DFT results

formula	space group	system	method	remark	result
Mg2Mn3S2Te3	R3m	-	r²SCAN	-	hole effective mass m_h* harmonically averaged over directions 0.379 m_0; largest single-site spin moment (m_max) 4.500 Bohr magnetons
orthorhombic elemental iodine	-	-	GLLB-SC	-	hole effective mass m_h* harmonically averaged over directions 0.296 m_0
rhombohedral Cs3Rb2CuBiSb	R3m	at 6 gigapascals	BEEF-vdW	-	hole effective mass m_h* harmonically averaged over directions 0.914 m_0
orthorhombic CaPb2Te3	Immm	+1% [010] uniaxial strain, lateral dimensions fixed	BLYP	-	hole effective mass m_h* harmonically averaged over directions 0.179 m_0
monoclinic Cs2RbKCd4P4	C2/m	-	PBEsol	-	hole effective mass m_h* harmonically averaged over directions 0.080 m_0
orthorhombic diniobium pentoxide	Pnma	-	optB86b-vdW	doubtful	hole effective mass m_h* harmonically averaged over directions 3.218 m_0
monoclinic C18H10Cl2O2Se2	P2_1/c	-	LDA	-	hole effective mass m_h* harmonically averaged over directions 2.136 m_0
cubic V2Si2O7	Fd-3m	-	rSCAN	-	hole effective mass m_h* harmonically averaged over directions 2.888 m_0; largest single-site spin moment (m_max) 1.913 Bohr magnetons
monoclinic ScNaV2O7	C2	-	r²SCAN	doubtful	hole effective mass m_h* harmonically averaged over directions 3.589 m_0
InAl5P6	C222	-0.75% biaxial strain in the (001) plane	r²SCAN	-	hole effective mass m_h* harmonically averaged over directions 0.379 m_0; strain energy E_s 1.042 meV atom⁻¹; direction-averaged in-plane stress σ_ip (positive for tension) -1.025 GPa
trigonal Mg4Hg4S7Se	P3m1	-	GLLB-SC	-	hole effective mass m_h* harmonically averaged over directions 0.457 m_0
cubic SrTiO3	Pm-3m	+4.5% shear strain between [001] and [110]	OFR2	-	hole effective mass m_h* harmonically averaged over directions 1.164 m_0; median optical transition energy E_med 5.633 eV; strain energy E_s 8.745 meV atom⁻¹; shear stress τ 5.253 GPa
Mg4HgS4Te	Cm	-	r²SCAN	-	hole effective mass m_h* harmonically averaged over directions 0.530 m_0
SrAuO2	C2/m	-	mBJ	-	hole effective mass m_h* harmonically averaged over directions 0.930 m_0
orthorhombic Rb2PbTe2	Ibam	-	AK13	doubtful	hole effective mass m_h* harmonically averaged over directions 2.943 m_0
LuF3	P63/mmc	-	r²SCAN	doubtful: two programs disagree under PBEsol	hole effective mass m_h* harmonically averaged over directions 2.414 m_0
tetragonal Li2CaNb2O7	I4/mmm	-	SCAN	-	hole effective mass m_h* harmonically averaged over directions 1.770 m_0
trigonal InGa7Se5S3	P3m1	-4.5% biaxial strain in (0001), no Poisson relaxation	r2SCAN+D3(BJ)	-	hole effective mass m_h* harmonically averaged over directions 0.444 m_0; strain energy E_s 45.82 meV atom⁻¹; direction-averaged in-plane stress σ_ip (positive for tension) -7.422 GPa
Cs2TlCl5	I4mm	+1.5% uniaxial strain along [110]	HLE16	doubtful	hole effective mass m_h* harmonically averaged over directions 3.584 m_0
rhombohedral PbBi2HfO6	R3	-	v2-sregTM	-	hole effective mass m_h* harmonically averaged over directions 0.989 m_0; median optical transition energy E_med 5.830 eV
orthorhombic LiCuAlGaSe4	Aem2	-	PBEsol	doubtful	hole effective mass m_h* harmonically averaged over directions 0.607 m_0
orthorhombic PbTaNO2	Imma	lattice fixed to that of BaTaNO2	r²SCAN	-	hole effective mass m_h* harmonically averaged over directions 0.378 m_0
triclinic Y2SnTe4	P1	P1 ordering	PBEsol	doubtful	hole effective mass m_h* harmonically averaged over directions 0.662 m_0
triclinic C28H30O2S2	P-1	-	TASK	-	hole effective mass m_h* harmonically averaged over directions 2.417 m_0
Ga4B3P7	Imm2	-	r²SCAN	-	hole effective mass m_h* harmonically averaged over directions 0.253 m_0
rhombohedral In2Al5P6As	R3m	biaxial ε_∥ = -0.75%, (11-20) plane	PBEsol	-	hole effective mass m_h* harmonically averaged over directions 0.328 m_0; strain energy E_s 1.234 meV atom⁻¹; direction-averaged in-plane stress σ_ip (positive for tension) -1.174 GPa
Tl2SnSe3	P-1	-	PBEsol	-	hole effective mass m_h* harmonically averaged over directions 0.322 m_0
rhombohedral Mg4Ge3Se5Te2	R3m	biaxial ε_∥ = -2%, (0001) plane	mBEEF	-	hole effective mass m_h* harmonically averaged over directions 1.097 m_0
trigonal Cd2Zn4S5Te	P3	-4.5% biaxial strain in (0001), no Poisson relaxation	PBEsol	-	hole effective mass m_h* harmonically averaged over directions 0.364 m_0; strain energy E_s 50.47 meV atom⁻¹; direction-averaged in-plane stress σ_ip (positive for tension) -8.412 GPa
Sn2MgO3	Pmn21	+2% biaxial strain in the (001) plane, other dimensions held	LAK	-	hole effective mass m_h* harmonically averaged over directions 0.670 m_0; median optical transition energy E_med 4.545 eV
SnGe3O8	C2/m	-	LDA	-	hole effective mass m_h* harmonically averaged over directions 1.376 m_0
tetragonal Pb4Hf3O10	I4/mmm	lattice fixed to that of Ba4Hf3O10	PBEsol	-	hole effective mass m_h* harmonically averaged over directions 0.653 m_0